DFT-r2SCAN run on hexagonal close-packed nickel, copper substitutional, 6.25% Cu finished: density of states within about 0.4 eV of the Fermi level = 1.364 states/eV per atom, spin polarisation near the Fermi level = -78.00 %, net spin moment of the cell = 10.37 μB, largest spin moment on one atom = 0.772 μB
DFT-PBE run on PtNiSi2 (platinum nickel silicide) in #31, iron on the nickel site, 25% Fe finished: density of states within about 0.4 eV of the Fermi level = 0.306 states/eV per atom
DFT-PBEsol run on Rh-Cu-Ag compound RhCu2Ag in #10 finished: density of states within about 0.4 eV of the Fermi level = 0.676 states/eV per atom, energy of mixing from RhCu3 and RhAg3 in the Cmmm structure = 76.09 meV/atom, shear modulus (Hill average) = 61.52 GPa, Young's modulus (Hill average) = 165.6 GPa, highest zone-centre vibration of the computed cell = 271.6 cm⁻¹, Poisson's ratio (Hill average) = 0.346
vdW-DF-cx run on SnPt2Se6 in C2/m (remark: doubtful: the average over energy may be far from the value at the Fermi level itself, and can even change the other way) finished: density of states within about 0.4 eV of the Fermi level = 0.067 states/eV per atom